Compound & Symmetry & System & Method & Remark & Result \\
\hline
iridium dioxide (IrO2) & P42/mnm, no. 136 & iridium-site gold (Au_Ir), chemical potentials bounded by the elemental phases or spontaneous vacancy formation, competing compounds not considered & optB86b-vdW on r2SCAN geometries & not checked against measurements & Au impurity formation energy in the Ir-rich limit, referenced to bulk Au 3.37 eV; Au impurity formation energy in the O-rich limit, referenced to bulk Au 0.53 eV \\
a free-standing (110) film of 6 cation layers cut from tetragonal (P42/nmc) ZrO2 & - & indexed on a 3.6 × 3.6 × 5.2 Å cell, with 1 × (O replaced by NH) on each face per 26 Å² cell & r2SCAN+rVV10 & not checked against measurements; it may have no barrier to the lower form; only metastable & excess energy over the most stable geometry identified for the same slab 120 meV per cation \\
amorphous Ta2O5 with 4.7 OH groups/nm² & - & adsorbed product of the step O-H* + AlEt3 → O-AlEt2* + C2H6, coverage 0.79 × 10¹⁴ cm⁻² & r2SCAN on r2SCAN+rVV10 geometries & one small patch, and a learned potential made the glass; the surface is metastable, as it has a lower form; the product may have lower forms & vacuum level (VL) shift due to the adsorbate, referenced to the adsorbate-free surface 0.47 eV \\
substitutional F on the O site in amorphous Ga-Zn-O (Ga:Zn = 1:2) & - & threefold O site in the pristine host with Ga at 1.77 Å and Zn at 1.90 and 1.96 Å, EF = EC, ½F2 and ½O2 as references & r²SCAN & a learned potential made the glass; not checked against measurements; one site in one model & E_f (q = +1) -0.77 eV \\
interstitial O near the a-HfO2/a-InGaZn4O7 interface & - & within amorphous InGaZn4O7, 0.5 Å off interface 1, attached to 2 O in charge state q = +2, to 2 Hf and 1 Zn in charge state q = -2 & HSE & one site in one model; the defect moves or rebonds away from this site & M_tot (spin) for charge state -1 1 μ_B; shortest bond length of the O atom, to Hf, charge state -1 1.984 Å; IAO charge on the oxygen atom (q = -1) -0.87 e; max. Hirshfeld spin per atom (O, q = -1) 0.56 μ_B \\
cubic scandium(III) oxide & Ia-3, no. 206 & platinum at an interstitial site (Pt_i), optimal growth conditions for doping, Pt at 0 eV on a chemical-potential scale where the pure element is 0 & r2SCAN with HSE06 band edges & a lower state may be missing; the guest may have taken a host atom's site; not checked against measurements & defect formation energy ΔHD,q (q = -2, EF = EV) 14.31 eV \\
β-Ga2O3 & C2/m & Al on Ga's site next to Be on Ga's site, charge +1, spin 1, on the Ga site with 4 O at a mean 1.84 Å and the Ga site with 6 O at a mean 2.00 Å, about C1 symmetry, nucleus: Ga with 6 O at 1.91 to 2.18 Å, 2.18 Å from the atom with the most spin & HSE & - & CQ(⁶⁹Ga) 27.6 MHz; asymmetry parameter η 0.21; ∫(ρ↑ − ρ↓) dV over the atom's Voronoi cell -0.006 electrons; Ns↑ − Ns↓ in the atom's PAW sphere -0.002 electrons; site-projected net spin of p character (PAW sphere) -0.004 electrons \\
bare Nb(110) & - & reaction CoCp(CO)2 → Co(C5H5)(CO)* + CO* (dissociative adsorption), 1.23 nm² cell & rev-vdW-DF2//r2SCAN+rVV10 & not checked against measurements & ΔE_ads before reaction (negative if bound) -5.27 eV; reaction energy from separated reactants to product -5.06 eV; ΔE_rxn from the separated reactants to the product, at the most favourable site found -5.39 eV \\
reaction Ti(N(CH3)2)4* → Ti(CH3NCH2)(N(CH3)2)3* + H* on Si-terminated C54-TiSi2(111) precovered with 8.8 Si per nm² & - & simulation cell of 1.82 nm² in the surface plane & RPBE//rev-vdW-DF2 & the search may have missed a lower arrangement of the layer; the reactant is unbound in this method, so this means little & activation energy (Ea) relative to the adsorbed reactant state 1.22 eV \\
As dangling bond backed by one each of Al, Ga and In, with an Br atom added, near the interface of Al2O3 on As-terminated In0.5Ga0.5As(001) & - & depth 0.8 Å in In0.5Ga0.5As from interface 2, between its lower As-terminated (001) face and Al2O3 & HISS & one site in one model; the defect moves or rebonds away from this site; the site was built around H, so may be tight; a lower structure may be missing; the passivant doesn't stay bonded at the defect; not checked against measurements & binding energy relative to an isolated Br atom (positive if bound) with the Fermi level at the valence band maximum of In0.5Ga0.5As 1.58 eV; E_bind(Br) (isolated-atom reference, exothermic positive, EF at midgap of In0.5Ga0.5As) 2.42 eV \\
V_Si near the interface of HfO2-capped SiO2 on Si0.75Ge0.25(001) strained to Si & - & 3.1 Å into the Si0.75Ge0.25 from interface 4, the lower (001) face of Si0.75Ge0.25 against SiO2, at a site bonded to 2 Ge + 2 Si, Fermi level at the VBM of Si0.75Ge0.25, against Si & r²SCAN & one site in one model; not converged with the cell's size; not checked against measurements & E_f (q = -1) 3.57 eV; E_f (q = -2) 4.04 eV \\
fluorinated anatase TiO2(001), with 4.7 terminal F per nm² & - & etch step *TiF + HCl(g) → *TiF-Cl + H (on 1 O) (HCl splitting its H-Cl bond), 1.28 nm² cell & HSE06-D3(BJ)//r2SCAN+rVV10 & not checked against measurements; a higher saddle may lie on the way; the saddle covers only a later part of the step; the saddle covers only part of the step & reverse barrier 0.71 eV \\
amorphous In-Ga-Zn oxide (In:Ga:Zn = 3:2:1) & - & In atom (bonded to 4 O; to 6 O without the defect; 3.55 Å from the defect) at an O vacancy (charge +2; the missing O was bonded to 1 In and 2 Ga; nearest metals Ga at 1.9 Å, Ga at 2.1 Å, In at 2.1 Å, In at 3.3 Å and Ga at 3.5 Å) & LAK on r2SCAN geometries & such values missed their lab check, which had only other elements; a learned potential made the glass; includes a lasting rearrangement of the glass; the sign means little, as η is near 1 & ¹¹⁵In quadrupole coupling C_Q (eQV_zz/h) -342 MHz \\
pristine Mo(110) & - & surface Mo atom (bonded to 10 Mo, and to N of the adsorbate; 0.2 Å above the adsorbate-free surface's top heavy atom) beside intact adsorbed Mo(NMe2)4, coverage 0.89 × 10¹⁴ cm⁻² & r2SCAN ΔSCF on r2SCAN+rVV10 geometries & its lab check passed, but had no case like this; partly dissociated, with a bond stretched by over 18% & BE(Mo 3d5/2) relative to the Fermi edge with single-line experimental calibration 227.94 eV; Mo 3d5/2 core-level shift with respect to the substrate line 0.04 eV; Mo 3d5/2 BE shift from the substrate line (initial-state part only) 0.16 eV; ΔBE_final(Mo 3d5/2) vs. substrate peak -0.12 eV \\
gaseous Ti(NMe2)3(O2CH) & - & name: tris(dimethylamido)(formato)titanium & binary-encounter-Bethe (BEB) theory on Hartree-Fock orbitals with an ωB97M-V threshold & not checked against measurements & total EI cross section (50 eV) 28.0 Å²; total EI cross section (70 eV) 30.4 Å²; total EI cross section (100 eV) 30.2 Å²; total EI cross section (200 eV) 24.6 Å²; total EI cross section (500 eV) 14.8 Å²; total EI cross section (1000 eV) 9.03 Å² \\
crystalline SnF4 & I4/mmm & etch reaction SnF4(s) + 2 CF3COOH(g) → SnF2(CF3COO)2(g) + 2 HF(g) & ωB97M-V//r2SCAN+rVV10 & only r2SCAN+rVV10 has a lab check's verdict & net reaction energy per atom removed 1.72 eV \\
Int2 (SiH2(GeH3)-OH + HF, Si–O cleavage, SiGe cluster model, aq.) & - & 3 further explicit waters, etchant at 1 mol/L, associative path; at this point: adduct & ωB97M-V/SMD//B3LYP-D4 & - & Wiberg bond index of the Si–O bond to the leaving group 0.26; IAO-derived charge of the silicon center 0.94 e; IAO partial charge of the leaving oxygen atom -0.75 e; Wiberg bond index of the newly formed Si–F bond 0.49 \\
AlAs (F-43m) with Cd on 6.25% of the Al sites (1.4×10²¹ cm⁻³) & - & periodic array of neutral dopants, at the undoped r2SCAN lattice, no spin-orbit coupling & HSE06 on r2SCAN geometries & this method missed its lab check & rigid-band optical mass of the undoped host at the same hole density 0.554 m₀; ħω_p (unscreened, undoped host in the RBA, equal hole density) 1.84 eV \\
m-phase Hf0.5Zr0.5O2 (P21/c) containing scandium at 6.25% and tungsten at 3.12% of all cations & - & zero external stress, random alloy modelled by one Zr15Hf14Sc2WO64 SQS & HSE06 on r2SCAN+rVV10 geometries & not checked against measurements & calculated band gap (counting any defect levels) 3.9 eV \\
initially bare Al(100), after adsorbing 6.3 Br per nm² & - & reaction HBr(g) → Br(surface) + 1/2 H2(g), 1.27 nm² cell & rev-vdW-DF2//r2SCAN+rVV10 & r2SCAN+rVV10 missed its lab check; a rebuilt layer, which a real surface needn't reach & average reaction energy from zero to this coverage -1.46 eV \\
Cu(Me-amd) adsorbed on Al-terminated θ-CuAl2(001) precovered with 6.2 C2H5 per nm² & - & 1.46 nm² cell, Me-amd: N,N'-dimethylacetamidinate & rev-vdW-DF2 & this method missed its lab check on clean surfaces; the surface itself rearranges; the layer rearranges into a higher form than its reference, and a lower one may exist; the layer has a lower arrangement that the search missed & adsorption energy E_ads (negative = bound) -2.52 eV \\
H interstitial defect near the Al2SiO5–GaN(0001) interface & - & 3.3 Å inside the amorphous Al2SiO5 from interface 2, where it meets the N face (000-1) of GaN, charge +1 geometry bonded to 1 O, charge -1 geometry bonded to 2 Al & r²SCAN & one site in one model; includes a wider rearrangement of the stack; not converged with the cell's size; the same calculation in HSE06 missed its lab check & ε(+1/-1) − E_VBM, GaN 2.30 eV \\
clean c-TaN(100) with a distorted structure & - & surface Ta atom (bonded to 5 N, and to 2 C of the adsorbate; 0.6 Å below the adsorbate-free surface's top heavy atom) beside intact adsorbed thiophene, coverage 0.65 × 10¹⁴ cm⁻² & r2SCAN on r2SCAN+rVV10 geometries & the thin slab distorts; the surface is metastable, as it has a lower form & ground-state q_Bader(Ta) 1.85 e; atoms-in-molecules (AIM) charge on Ta with the core vacancy present and its charge counted 1.35 e \\
rutile-phase TiO2 doped substitutionally with 1 Dy in place of Ti and interstitially with 1 H per 16 formula units & - & space group P1, fully optimized lattice, most stable atomic arrangement found & GGA-PBEsol & not checked against measurements; the rutile cell can't hold a distortion that may lower it; 4f levels left out & calculated band gap 2.0 eV \\